Computed values

TaBiS₂Se₂, free-standing 2D crystal; LDA; theoretical band gap 0.0 eV